When ordered Si$_{0.5}$Ge$_{0.5}$ (space group P$\bar{3}$m1, trigonal) is calculated with HSEsol, the calculated smallest direct gap is 0.733 eV.